DFT results

According to vdW-DF2, Sr substituting for Ba in BaH5O3Cl (space group P4/nmm) (1 in 4) (remark: doubtful: it includes the strain energy of another functional's geometry) has an energy of substitution of 0.26 eV.